Computed values

DFT-r2SCAN gives PbZn2HgSe2Te2 in Cm a bulk modulus of 30 GPa.
vdW-DF2 gives Mg2La2Ag2Si3Ge in C2 an energy of formation of -0.37 eV/atom.
DFT-PBEsol gives Zn4Hg2Se2TeS3 in C2 a volume of 23.5 Å³/atom.
SevenNet-l3i5 (machine-learned potential) gives BaSrF4 (barium strontium fluoride) in P4/mmm an elastic constant C44 of 27.23 GPa, a Poisson's ratio (Hill average) of 0.301, a longitudinal speed of sound in a polycrystal of 4.761 km/s, a transverse speed of sound in a polycrystal of 2.539 km/s and an elastic Debye temperature of 318.5 K.
rev-vdW-DF2 gives In5PAs4 in I-4m2 (+2.4% biaxial strain in the (001) plane) an energy relative to the unstrained cell of 6.499 meV/atom and a mean in-plane stress, positive in tension of 1.534 GPa.
BLYP predicts that TiPtAg intermetallic in I4mm has a density of states within about 0.2 eV of the Fermi level of 0.555 states/eV per atom and a mean Fermi velocity of 3.401 10⁵ m/s.
evGW0@r2SCAN gives LiSn2Br5 (lithium tin bromide) in P-1 (on the lattice of LiSn2Cl5) a computed smallest direct gap of 3.224 eV.
DFT-HSE06 gives ZrPdNiSn in F-43m a density of states within about 0.2 eV of the Fermi level of 0.329 states/eV per atom, a mean Fermi velocity of 5.891 10⁵ m/s, a shear modulus (Hill average) of 39.57 GPa, a Young's modulus (Hill average) of 109.6 GPa, an elastic constant C11 of 180.2 GPa and an elastic constant C12 of 147.2 GPa.
WC predicts that YNi4Sn intermetallic in Cmmm (remark: doubtful: it includes the strain energy of another functional's geometry) has an energy of formation of -0.41 eV/atom.
DFT-PBEsol predicts that Sn3NO4F3 in R3 (at 2.5 GPa) (remark: doubtful: two programs disagree under PBEsol) has a computed band gap of 1.26 eV.
LDA (VWN) predicts that YAgSi (yttrium silver silicide) in P-62m has a density of states within about 0.2 eV of the Fermi level of 0.165 states/eV per atom.
DFT-PBEsol predicts that aluminum arsenide (AlAs) (-3% uniaxial strain along [110]) has a computed smallest direct gap of 1.784 eV. In experiments on unstrained AlAs (zincblende, F-43m), the smallest direct gap is 3.02 eV (300 K).